DFT results

gas-phase reaction CoCp(CO) + Si(OH)(CH3)(OSiH3)2 → CoH(OSi(CH3)(OSiH3)2)Cp(CO), second reactant: a molecular model of a silanol beside a methyl; surface modeled: a low-k organosilicate | ωB97X-D3(BJ) | S(TS) − S(separated reactants) at 298 K and 1 bar on the singlet spin surface: -227.8 J/(mol K) | zero-point energy correction to the activation enthalpy from separated reactants (singlet pathway): -0.9 kJ/mol
gas-phase abstraction Ir(EtCp)(cod) + CH3 → Ir(cyclo[C(CH2CH2)CHCHCHCH])(cod) + CH4, cod: 1,5-cyclooctadiene | ωB97X-D3(BJ) | activation entropy at 298 K and 1 bar relative to the separated reactants on the doublet surface: -144.2 J/(mol K) | zero-point energy correction to the activation enthalpy from separated reactants (doublet pathway): -3.0 kJ/mol
gas-phase reaction SiCl3(CH2CH2CH3) + cyclo[CH2SiH2CH2SiH2] → SiCl2(CH2CH2CH3)(CH2SiH2CH2SiH2Cl), second reactant: a molecular model of a carbosilane ring of two Si; surface modeled: a low-k organosilicate | ωB97X-D3(BJ) | S(TS) − S(separated reactants) at 298 K and 1 bar on the singlet spin surface: -196.6 J/(mol K) | zero-point energy correction to the activation enthalpy from separated reactants (singlet pathway): 9.2 kJ/mol
NbI4 + CH3I abstraction channel of the gas-phase NbI5 + CH3 reaction | ωB97X-D3(BJ) | activation entropy at 298 K and 1 bar relative to the separated reactants on the doublet surface: -112.0 J/(mol K) | zero-point energy correction to the activation enthalpy from separated reactants (doublet pathway): 5.7 kJ/mol
metathesis reaction In(CH3)3 + SiH2I2 → In(CH3)2I + SiH2ICH3 in the gas phase | ωB97X-D3(BJ) | S(TS) − S(separated reactants) at 298 K and 1 bar on the singlet spin surface: -195.1 J/(mol K) | zero-point energy correction to the activation enthalpy from separated reactants (singlet pathway): 7.9 kJ/mol
gas-phase reaction HfCl4 + SiH(OSiH3)3 → HfHCl3 + SiCl(OSiH3)3, second reactant: a molecular model of a hydride; surface modeled: silica | ωB97X-D3(BJ) (remark: another of the model's groups binds in the highest saddle, which may lie too low) | S(TS) − S(separated reactants) at 298 K and 1 bar on the singlet spin surface: -203.8 J/(mol K) | zero-point energy correction to the activation enthalpy from separated reactants (singlet pathway): 6.3 kJ/mol
gas-phase silyl group transfer between SnCl4 and SiH2Cl2 producing Sn(SiHCl2)Cl3 and HCl | ωB97X-D3(BJ) | S(TS) − S(separated reactants) at 298 K and 1 bar on the singlet spin surface: -147.7 J/(mol K) | zero-point energy correction to the activation enthalpy from separated reactants (singlet pathway): -7.3 kJ/mol
the gas-phase reaction HfCpCl3 + B(OH)(OSiH3)2 → Hf(OB(OSiH3)2)CpCl2 + HCl, second reactant: a molecular model of boron's hydroxyl; surface modeled: silica | ωB97X-D3(BJ) | S(TS) − S(separated reactants) at 298 K and 1 bar on the singlet spin surface: -194.6 J/(mol K) | zero-point energy correction to the activation enthalpy from separated reactants (singlet pathway): -11.2 kJ/mol